Simulation summary

At the LDA level, an Al atom occupying a B lattice site (AlB) in Ni₂B [I4/mcm, No. 140] (x_Al = 25%) (remark: doubtful: the k-mesh, or the interpolation on it, may be too coarse) shows a mean density of states in a window of roughly ±0.4 eV centred on EF of 0.663 states/eV per atom.
At the WC level, MnFe [P-6m2] shows a mean density of states in a window of roughly ±0.4 eV centred on EF of 1.179 states/eV per atom.
According to MS-B86bl, mitrofanovite Pt₃Te₄ has a mean density of states in a window of roughly ±0.4 eV centred on EF of 0.326 states/eV per atom.
According to r2SCAN, a neutral Te vacancy defect (VTe) (site 2 of 2) in Pt₃SeTe₅ [P31m, No. 157] (periodic cell with 27 atoms) has a mean density of states in a window of roughly ±0.4 eV centred on EF of 0.368 states/eV per atom.
According to r2SCAN+SOC, Nb₅Ga₄ [P6₃/mcm, No. 193] has a mean density of states in a window of roughly ±0.4 eV centred on EF of 0.448 states/eV per atom.
At the HSE06 level, a Ba atom occupying a Sr lattice site (BaSr) (12-fold site) in Sr₉In₃O₂ [P3̄m1, No. 164] (on 1 of 18 sublattice sites) shows a mean density of states in a window of roughly ±0.4 eV centred on EF of 0.669 states/eV per atom.
At the r2SCAN+rVV10 level, an Ir atom occupying a Co lattice site (IrCo) (site 1 of 3) in RuCo₅Al₆ [C2/m, No. 12] (on 1 of 15 sublattice sites) shows a mean density of states in a window of roughly ±0.4 eV centred on EF of 0.258 states/eV per atom.
According to rMS-RPBEl, neutral antisite Mg on the Pd sublattice (MgPd) in Mg₅Pd [P31m, No. 157] (periodic cell with 72 atoms) has a mean density of states in a window of roughly ±0.4 eV centred on EF of 0.361 states/eV per atom.
According to mBEEF, an Au atom occupying a Ta lattice site (AuTa) in α-Ta₂C (on 1 of 18 sublattice sites) has a mean density of states in a window of roughly ±0.4 eV centred on EF of 0.284 states/eV per atom.
According to PBEsol, Cl substituting for O in Zr3Al2O [P4132] (1 in 4) has a mean density of states in a window of roughly ±0.4 eV centred on EF of 0.477 states/eV per atom.
At the HSE06 level, CaPdCd [Pnma] shows a mean density of states in a window of roughly ±0.4 eV centred on EF of 0.357 states/eV per atom.
According to HSE06, a Mn atom occupying a vanadium lattice site (Mn_V) (site 1 of 2) in V₃Cr₅ [Cmmm, No. 65] (on 1 of 12 sublattice sites) has a mean density of states in a window of roughly ±0.4 eV centred on EF of 0.481 states/eV per atom.
According to LDA, a Ni atom occupying a Si lattice site (NiSi) in Ru₂Si [Pnma, No. 62] (on 1 of 8 sublattice sites) has a mean density of states in a window of roughly ±0.4 eV centred on EF of 0.897 states/eV per atom.
According to r2SCAN+SOC, a 2D form of TaW₂SnS₈ has a mean density of states in a window of roughly ±0.4 eV centred on EF of 0.268 states/eV per atom.
At the r2SCAN+D3(BJ)+SOC level, Ba₄Sc₃O₁₀ [I4/mmm, No. 139] shows a mean density of states in a window of roughly ±0.4 eV centred on EF of 0.968 states/eV per atom.
At the LDA level, a 2D form of CuCN₂ [Cmcm, No. 63] (1 monolayer) shows a mean density of states in a window of roughly ±0.4 eV centred on EF of 0.409 states/eV per atom.